Simulation summary

- AgCu<sub>2</sub>PS<sub>4</sub> (Pmn2<sub>1</sub>, no. 31): hybrid DFT (HSE06) theoretical bandgap 2.41 eV